The ligand transfer F* + HBr → Br* + HF, which hands Br to a top Li atom (originally bonded to 5 F) on (100) facet of LiF (periodic surface cell, 1.18 nm² in area) was studied in HSE06-D3(BJ)//r2SCAN+rVV10 (remark: not checked against measurements), where its pre-reaction adsorption energy, negative for a bound state equals -0.39 eV, its reaction energy at infinite separation of both reactants and products equals 0.06 eV, its reaction energy before product desorption, relative to the separated reactants equals -0.30 eV and its energy to desorb the gaseous product equals 0.37 eV.
An O atom (bonded to 2 In and 1 Zn; 3.61 Å from the defect) at interstitial H (charge +1; as a hydroxyl; nearest metals Zn at 2.4 Å, Zn at 2.4 Å, Zn at 2.5 Å, Zn at 2.8 Å and Zn at 2.8 Å) in amorphous In-Zn-O with In:Zn = 1:5 was studied in LAK on r2SCAN geometries (remark: such values missed their lab check; a learned potential made the glass), where its ¹⁷O NMR quadrupolar coupling parameter C_Q equals 4.72 MHz.
hydrogen interstitial close to the amorphous La2O3/amorphous SiO2 interface (charge-dependent bonding (+1: 1 La + 1 O, -1: 4 La), 2.8 Å within a-La2O3 from interface 1) was studied in HSE06 (remark: one site in one model; a metastable level; the H stays a proton, with its electrons on the stack's own atoms; this method missed its lab check), where its Fermi level above the amorphous La2O3 VBM at which charge states +1 and 0 have equal formation energy equals 4.13 eV, its trap depth below the conduction band of amorphous La2O3, +1/0 transition equals 0.60 eV, its Fermi level above the amorphous SiO2 VBM at which charge states +1 and 0 have equal formation energy equals 6.23 eV and its trap depth below the conduction band of amorphous SiO2, +1/0 transition equals 1.24 eV.
The reaction O-Ga(NMe2)2* + H2O → O-Ga(NMe2)(OH)* + HNMe2 (co-reactant's ligand exchange; following O-H* + Ga(NMe2)3 → O-Ga(NMe2)2* + HNMe2; the grafted Ga is bonded to one O and one OH of the surface) on β-Ga2O3(010), hydroxylated, terminal OH 5.8 nm⁻², bridging OH 5.8 nm⁻² (slab model with a 1.37 nm² lateral cell) was studied in r2SCAN+rVV10 (remark: the saddle covers only a later part of the step), where its ΔZPE‡ (transition state minus adsorbed state) equals -0.07 eV and its zero-point correction to ETS, with the separated reactants as the zero of energy equals 0.06 eV.
An added C atom (bonded to 3 W at 2.09 to 2.21 Å and 2 Hf at 2.23 to 2.38 Å; 1.4 Å outside the electrode's outer plane) at C on O's site (1.4 Å outside the electrode's outer plane) in a stack of W(110)/m-HfO2(010)/W(110) MIM stack was studied in LAK ΔSCF on r2SCAN geometries (remark: atoms' shifts narrowly missed their lab check; one small model of the interface; atoms move off their sites; the oxide's binding energies are probably too high), where its Fermi-level-referenced C 1s binding energy (calibrated with one measured line) equals 282.45 eV.
Within PBEsol ΔSCF on r2SCAN+rVV10 geometries, a surface Ta atom (bonded to 10 Ta, and to F of the adsorbate; level with the adsorbate-free surface's top heavy atom; one of 4 alike) beside reacted MoF6 (split into F4Mo (on Ta) and 2 × F (on Ta)) on uncovered (110) face of tantalum (surface concentration Γ = 0.81 nm⁻²) (remark: its lab check passed, but had no case like this; other products may be lower) is found to have a Ta 4f7/2 core-level binding energy relative to EF (calibrated against one experimental peak) of 22.07 eV and an EB(Ta 4f7/2) − EB(substrate Ta 4f7/2) of 0.50 eV.
A Ga atom (with a share of the trapped electrons; neighbours O at 1.89, 1.93 and 2.00 Å; nearest metal Zn at 2.45 Å; 3.59 Å from the defect) at interstitial H (charge -1; as a hydroxyl; nearest metals Ga at 2.3 Å, Ga at 2.6 Å, Ga at 2.7 Å, Zn at 3.0 Å and Ga at 3.2 Å) in amorphous Ga-Zn oxide (Ga:Zn = 5:1) was studied in r2SCAN (remark: not checked against measurements; a learned potential made the glass; metals trap two of the electrons; includes a lasting rearrangement of the glass; without the cell's charged background, about 0.2 eV higher per unit of positive charge; with the core hole its sign may differ), where its initial-state Ga 1s core-level binding energy shift relative to the Ga average in the defect-free film equals 0.11 eV and its Ga 1s binding energy shift in the initial-state approximation, relative to the same atom without the defect equals -0.12 eV.
C replacing Mg (C_Mg) in MgZn7Se8 (F-43m) (alloy with ordered site occupancies) was studied in HSE06, where its luminescence band width at 300 K for capture of an electron by the defect with charge +2 equals 0.47 eV.